DFT results

When As6I2MgO18Sr3 (P3) is calculated with r2SCAN+rVV10, the mean atomic volume is 15 Å³ per atom.
We ran DFT-r2SCAN on Ge2SiSr2 (C2/m) and found that its magnetic moment is 0.0 μB/atom.
We ran DFT-r2SCAN on Ti3Fe4Ge (P4/mmm) and found that its compression modulus is 217 GPa.
We ran r2SCAN+rVV10 on Cu2Hg2O5 (P4/mmm) and found that its formation energy is -0.3 eV per atom.
We ran DFT-HSE06 on rhombohedral bismuth ferrite and found that its calculated direct band gap is 3.43 eV.
When MgNi3Pd4 (P4/mmm) (double counting: fixed, bands: pbesol, kelvin: 600) is calculated with PBEsol+DMFT at 600 K with a fixed double counting, paramagnetic, the gap in the paramagnetic DMFT spectral function is 0.0 eV, the m*/m_DFT from DMFT is 2.09, the DMFT-calculated electronic heat capacity coefficient per f.u. is 73.8 mJ/(mol K²), the DMFT long-time local moment along one axis in the paramagnetic state, maximum over sites is 0.46 μB and the maximum instantaneous local moment along a single axis (DMFT) is 1.07 μB.
We ran r2SCAN+U on As2Cu2LiY (P-3m1) and found that its magnetic moment is 0.0 μB/atom.
When Cs2HgPb (Cmcm) is calculated with DFT-r2SCAN, the mean atomic volume is 48 Å³ per atom.
We ran DFT-r2SCAN on the (112) CTiV2 surface (P4/nmm) and found that its workfunction is 3.8 eV.
We ran DFT-r2SCAN on rhombohedral AlBiO3 and found that its formation energy is -2.3 eV per atom.
When Si5Y2 (Cmcm) (spin-restricted) is calculated with DFT-r2SCAN, the formation energy is -0.3 eV per atom.
When CoCu (P-6m2) is calculated with DFT-r2SCAN, the mean atomic volume is 11 Å³ per atom.
We ran r2SCAN+rVV10 on NiSn2Te3 (P63/mmc) and found that its crystallographic density Dx is 6.32 g cm⁻³, its energy above the lowest-energy combination of other phases is 50 meV/atom, its E_coh is 3.45 eV per atom and its density of states at the Fermi level is 0.44 per eV per atom.
When the (114) surface of Mn4Ir3Al (I-4m2) is calculated with DFT-r2SCAN, the workfunction is 4.8 eV.
We ran DFT-r2SCAN on the (10-15) HLi2N3Tc2 surface (P63/mmc) and found that its surface energy per unit area is 1.2 J/m2.
We ran DFT-r2SCAN on Au4Cu2La (P212121) and found that its formation energy is -0.4 eV per atom.
When TiMoPt2 (Cmcm) is calculated with DFT-PBEsol, the magnetic moment is 0.0 μB/atom.
When HfAlC (P1) is calculated with DFT-r2SCAN, the mean atomic volume is 14 Å³ per atom.
When Mn3Nb2O10 (P42/mnm) is calculated with r2SCAN+U, the largest local moment is 3.37 μB, the spontaneous magnetization is 0.79 T, the abs((N_↑ − N_↓)/(N_↑ + N_↓)) at EF is 100 % and the E(lowest non-FM order) − E(FM) is 15.6 meV per magnetic atom.
When the (010) K2NaO3Sc surface (Cmme) is calculated with DFT-r2SCAN, the surface energy per unit area is 0.7 J/m2.
We ran r2SCAN+rVV10 on Se4TeTi2V (P1) and found that its mean atomic volume is 22 Å³ per atom.
We ran DFT-r2SCAN on the (130) orthorhombic dimanganese boride surface (Fddd) and found that its surface energy per unit area is 2.6 J/m2.
When At3O4P (P2/c) is calculated with r2SCAN+rVV10, the mean atomic volume is 24 Å³ per atom.
When the (02-21) BiHfIrPt3Sb3Sc3 surface (R3m) is calculated with DFT-r2SCAN (remark: may be polar), the surface energy per unit area is 1.5 J/m2.
When AgMoO5P (C2/c) is calculated with r2SCAN+U, the modulus of rigidity (G) is 45 GPa and the elastic modulus is 120 GPa.
When FeIn2Se3S (P41) is calculated with HSE06+D3, the calculated bandgap energy is 1.4 eV.
We ran r2SCAN+rVV10 on AsB2 (Fddd) and found that its compression modulus is 66 GPa.
We ran DFT-r2SCAN on Co3Ga2 (I4/mmm) and found that its formation energy is -0.1 eV per atom.
When the (10-12) surface of BaAgAs (P63/mmc) is calculated with r2SCAN+rVV10, the ionization energy is 3.2 eV.
When SrY2Te4 (C2/m) is calculated with DFT-r2SCAN, the modulus of rigidity (G) is 19 GPa and the elastic modulus is 47 GPa.
When AsIrZr (Pnma) is calculated with r2SCAN+rVV10, the formation energy is -1.0 eV per atom.
We ran DFT-r2SCAN on H6SrTi2 (Cm) and found that its magnetic moment is 0.0 μB/atom.